Simulation summary

With HISS, we obtain for Ca4PdAg (110) (space group #124) (10.4 Å film) a calculated VBM–CBM gap of 0.0 eV.
Calculations on the (010) surface of NiAsS (space group Pca21) (5.6 Å film) with DFT-HSE06 yield a calculated VBM–CBM gap of 0.0 eV.
With DFT-HSE06, we obtain for a (001) film of Nb8Pd (about 14 Å thick ({110} on the underlying cubic axes), with Zr for the outermost Nb) a calculated VBM–CBM gap of 0.0 eV.
Calculations on La6AlTe2 (space group P-62m) with DFT-HSE06 yield a calculated VBM–CBM gap of 0.0 eV.